Simulation summary

Within optB88-vdW//r2SCAN+rVV10, the reaction MoOCl4 → MoOCl3* + Cl* at a full inhibitor layer of butanethiol (bound by BuSH → C4H9S* + ½ H2; 5.6 per nm²) on pristine TiN(100) (surface cell area 1.78 nm²) (remark: not checked against measurements; from a constrained structure, not a true saddle; its electronic state is in doubt; the adsorbed precursor is ionized, so this holds only at about one per cell; the inhibitors move aside, over an unknown barrier; the reference layer relaxed to a lower form) is found to have a barrier height measured from the adsorbed state of 2.61 eV. The reaction Si3H8(g) → SiH(SiH3)2* + H* (dissociative adsorption) at the two atoms of the upper terrace's last dimer (bare Si and bare Si) on Si(001)-(2×1) with SB steps having rebonded edges and H passivation away from the reaction site (4.73 nm² supercell) was studied in rev-vdW-DF2//r2SCAN+rVV10 (remark: r2SCAN+rVV10 missed its lab check on barriers), where its ΔE‡ (from the adsorbed state) equals 0.26 eV, its TS energy vs. separated reactants equals -0.26 eV, its E$_{a}$,rev equals 2.09 eV and its max(E$_{j}$ − E$_{i}$) over all states i and later states j of the reaction path equals 0.26 eV. Within ωB97M-V//r2SCAN+rVV10, the reaction N-Hf(NEtMe)3* + NH3 + NH3 → N-Hf(NH2)(NEtMe)2* + HNEtMe + NH3 (co-reactant's ligand exchange; following N-H* + Hf(NEtMe)4 → N-Hf(NEtMe)3* + HNEtMe; the grafted Hf is bonded to one NH and one NH2 of the surface) on β-Si$_{3}$N$_{4}$(0001) with mixed NH$_{2}$ (6.0 per nm²) and NH (6.0 per nm²) termination (1.50 nm² supercell) (remark: r2SCAN+rVV10 missed its lab check on barriers) is found to have a ΔE‡ (from the adsorbed state) of 1.14 eV, a TS energy vs. separated reactants of 0.31 eV, a ΔE‡_rev (adsorbed products) of 0.73 eV and an effective energy barrier including the desorption step (largest climb from any state to any later state) of 1.24 eV. Within r2SCAN+rVV10, the reaction Ga (adatom) + In (top layer) → Ga (top layer) + In (adatom) (an adatom's exchange into the top layer) on clean InAs(110) surface (1.57 nm² supercell) (remark: not checked against measurements) is found to have an activation energy of 0.90 eV and an E$_{a}$,rev of 1.25 eV. Within RPBE//r2SCAN+rVV10, the reaction Cl* + H* → HCl(g) (recombinative desorption) at the two atoms of one dimer (Si-Cl and C-H) on otherwise clean Si(001)-2×1 (2.36 nm² cell) (remark: r2SCAN+rVV10 missed its lab check on barriers) is found to have an activation energy of 2.76 eV, a ΔE‡_rev (adsorbed products) of 0.02 eV and an effective energy barrier including the desorption step (largest climb from any state to any later state) of 2.76 eV. The reaction PhCOOH → C7H5O2* + H* (by O-H scission, opening one of the surface's Si-O bonds; PhCOOH = benzoic acid) on methylated a-SiO$_{2}$ (SiOCH model) with 2.8 Si-CH$_{3}$ and 1.4 OH per nm² (surface cell area 1.45 nm²) was studied in ωB97M-V//r2SCAN+rVV10 (remark: r2SCAN+rVV10 missed its lab check on barriers; one patch of a glass that a learned potential made; the slab may have a lower form), where its barrier height measured from the adsorbed state equals 1.71 eV and its apparent activation energy relative to the separated reactants equals 0.80 eV. Within RPBE//r2SCAN+rVV10, the reaction triazole → C2H2N3* + H* (by N-H scission; triazole = 1,2,4-triazole) on clean (110) facet of W (surface cell area 1.13 nm²) (remark: r2SCAN+rVV10 missed its lab check on barriers) is found to have a barrier height measured from the adsorbed state of 1.15 eV and an apparent activation energy relative to the separated reactants of 0.32 eV. Within r2SCAN+rVV10, the reaction Si2H6(g) → SiH3* + SiH3* (dissociative adsorption) at the two atoms of one dimer (bare Si and bare Si) on Si(001)-2×1 with H background coverage around the reaction site and one Sb surface atom at the nearest like site not bonded to that site (hydrogen-free antimony atom, 2.36 nm² lateral cell) (remark: this method missed its lab check on barriers) is found to have a ΔE‡ (from the adsorbed state) of 0.53 eV, a TS energy vs. separated reactants of 0.04 eV, an E$_{a}$,rev of 2.74 eV and a max(E$_{j}$ − E$_{i}$) over all states i and later states j of the reaction path of 0.53 eV. Within RPBE//r2SCAN+rVV10, the reaction BH* → B* + H* (decomposition of an adsorbed fragment; the group's H moves to a surface Si atom that is two bonds from its site) bridging the two atoms of one dimer (Si and Si) on otherwise clean 2×1 surface of fully strained Si$_{0.5}$Ge$_{0.5}$(001) on Si, in-plane strain −2.0% (2.36 nm² supercell) (remark: r2SCAN+rVV10 missed its lab check on barriers; one random arrangement of the alloy) is found to have an activation energy of 1.62 eV and an E$_{a}$,rev of 0.96 eV. Within r2SCAN+rVV10, the reaction MoO2Cl2 → MoO2Cl* + Cl* on a-TiO$_{2}$ (4.1 OH/nm²) (surface cell area 1.46 nm²) (remark: this method missed its lab check on barriers; one patch of a glass that a learned potential made) is found to have a barrier height measured from the adsorbed state of 0.36 eV and an apparent activation energy relative to the separated reactants of -1.03 eV. Within HSE06-D3(BJ)//r2SCAN+rVV10, the reaction O-H* + hexyne → O-(hexyne·H)* (hexyne = 3-hexyne) on a-Al$_{2}$O$_{3}$ (7.2 OH/nm²) (surface cell area 1.11 nm²) (remark: r2SCAN+rVV10 missed its lab check on barriers; a lower path may exist; includes a surface proton's move; one patch of a glass that a learned potential made; the slab has a lower form) is found to have a barrier height measured from the adsorbed state of 1.94 eV. The reaction HfCl4 → HfCl3* + Cl* at a full inhibitor layer of ethanol (bound by EtOH → C2H5O* + ½ H2; 4.7 per nm²), less one molecule per cell, on clean (111) facet of Cu (surface cell area 1.48 nm²) was studied in r2SCAN+rVV10 (remark: not checked against measurements; includes a rearrangement of the surface; the inhibitors move aside, over an unknown barrier), where its barrier height measured from the adsorbed state equals 0.42 eV. The reaction Ru(C6H6)(chd) → C12H13Ru* + H* (by C-H scission; Ru(C6H6)(chd) = (benzene)(1,3-cyclohexadiene)ruthenium) on bare Ru(0001) (1.01 nm² cell) was studied in RPBE//r2SCAN+rVV10 (remark: r2SCAN+rVV10 missed its lab check on barriers; crowded by its periodic images; the adsorbed molecule has a nearly broken bond), where its barrier height measured from the adsorbed state equals 0.35 eV. Within ωB97M-V//r2SCAN+rVV10, the ligand transfer F* + In(CH3)3 → CH3* + InF(CH3)2, which hands CH3 to a top Hf atom (originally bonded to 5 F and 1 O) on amorphous HfO$_{2}$ with 6.7 F/nm² (1.19 nm² supercell) (remark: r2SCAN+rVV10 missed its lab check on barriers; a higher saddle may lie on the way; a lower path may exist; one patch of a glass that a learned potential made; the barrier may be largely the molecule's release from another site; the surface is metastable, as it has a lower form) is found to have a barrier height measured from the adsorbed state of 0.78 eV, an E$_{TS}$ relative to the separated reactants of -0.32 eV and a barrier for the reverse step, starting from the adsorbed products of 0.19 eV. The reaction N-H* + MgCp2 → N-Mg(C5H5)* + CpH (first ligand exchange) on AlN(10$\bar{1}$0) with adsorbed NH$_{2}$ (one per top Al) and H (one per top N) (0.93 nm² supercell) was studied in ωB97M-V//r2SCAN+rVV10 (remark: r2SCAN+rVV10 missed its lab check on barriers; a higher saddle may lie on the way), where its ΔE‡ (from the adsorbed state) equals 1.14 eV, its TS energy vs. separated reactants equals -0.04 eV, its ΔE‡_rev (adsorbed products) equals 0.34 eV and its effective energy barrier including the desorption step (largest climb from any state to any later state) equals 1.29 eV. The reaction In(CH3)3(g) + H* → In(CH3)2* + CH4(g) (exchange with a surface group; the molecule's C atom bonds to the surface group's H atom, and the rest of the molecule stays on the surface) at a surface N atom on H-covered GaN(000-1) (H on three top atoms in four, 1.05 nm² cell) was studied in RPBE//r2SCAN+rVV10 (remark: not checked against measurements), where its ΔE‡ (from the adsorbed state) equals 1.26 eV, its TS energy vs. separated reactants equals 0.80 eV and its ΔE‡_rev (adsorbed products) equals 1.21 eV.